formula	space group	system	method	result
FeHfMnZr	F-43m	neutral Zr monovacancy, cell size N_atoms = 32	DFT (PBEsol)	electronic DOS in a window of about ±0.4 eV centered on the Fermi energy 1.075 states/eV per atom; spin polarization near E_F -45.01 %; net spin magnetic moment per cell 8.43 μB; maximum local spin moment 1.193 μB
L10 AuCu	P4/mmm	-	HSE12s	electronic DOS in a window of about ±0.4 eV centered on the Fermi energy 0.232 states/eV per atom
AuBi2Te	R-3m	neutral Te monovacancy, cell size N_atoms = 28	N12	electronic DOS in a window of about ±0.4 eV centered on the Fermi energy 0.420 states/eV per atom
Ba3Hf2O9Y	P-3m1	-	DFT (r2SCAN)	electronic DOS in a window of about ±0.4 eV centered on the Fermi energy 0.689 states/eV per atom
AlCuTi6	P-6m2	neutral interstitial Ti, cell size N_atoms = 24	DFT-LDA	electronic DOS in a window of about ±0.4 eV centered on the Fermi energy 1.204 states/eV per atom
Co5Fe	P-62m	substitutional Mn impurity at the Fe site, 1-in-6 replacement	BEEF-vdW	electronic DOS in a window of about ±0.4 eV centered on the Fermi energy 1.167 states/eV per atom; spin polarization near E_F -58.13 %; net spin magnetic moment per cell 64.23 μB; maximum local spin moment 2.958 μB
Mg7Sc	Fm-3m	-	optPBE-vdW	electronic DOS in a window of about ±0.4 eV centered on the Fermi energy 0.748 states/eV per atom
Ge2SbSe3	P-1	neutral Sb interstitial, 36-atom cell	hybrid DFT (HSE06)	electronic DOS in a window of about ±0.4 eV centered on the Fermi energy 0.124 states/eV per atom
Al5RhZr	P4/mmm	neutral interstitial Rh, cell size N_atoms = 28	DFT (r2SCAN)	electronic DOS in a window of about ±0.4 eV centered on the Fermi energy 0.275 states/eV per atom
Ba2O5Ti2	P4/mmm	substitutional Mn impurity at the Ti site, 1-in-8 replacement	r2SCAN+rVV10	electronic DOS in a window of about ±0.4 eV centered on the Fermi energy 0.241 states/eV per atom; spin polarization near E_F -30.11 %; net spin magnetic moment per cell 1.07 μB; maximum local spin moment 4.114 μB
FePt3	P63/mmc	neutral H interstitial, 24-atom cell	DFT (PBEsol)	electronic DOS in a window of about ±0.4 eV centered on the Fermi energy 0.992 states/eV per atom; spin polarization near E_F -26.69 %; net spin magnetic moment per cell 25.75 μB; maximum local spin moment 3.197 μB
Heusler AlCo2Nb	Fm-3m	substitutional Ag impurity at the Nb site, 1-in-8 replacement	DFT (r2SCAN)	electronic DOS in a window of about ±0.4 eV centered on the Fermi energy 0.407 states/eV per atom; spin polarization near E_F 30.94 %; net spin magnetic moment per cell 13.86 μB; maximum local spin moment 1.116 μB
Bi2GeLa6Te3	C2/m	neutral Ge antisite on the Te site (site 2 of 2), cell size N_atoms = 36	DFT-LDA	electronic DOS in a window of about ±0.4 eV centered on the Fermi energy 0.313 states/eV per atom
Au5Ba4Sr	P4/mmm	-	DFT (r2SCAN)	electronic DOS in a window of about ±0.4 eV centered on the Fermi energy 0.705 states/eV per atom
Al5Ni4Ru	P4/mmm	substitutional Cd impurity at the Al site (site 3 of 3), 1-in-20 replacement	hybrid DFT (HSE06)	electronic DOS in a window of about ±0.4 eV centered on the Fermi energy 0.314 states/eV per atom
Zr5GaSn3	P63/mcm	Ti substituting for Zr (8-fold site), 1 in 20	HSEsol	electronic DOS in a window of about ±0.4 eV centered on the Fermi energy 0.493 states/eV per atom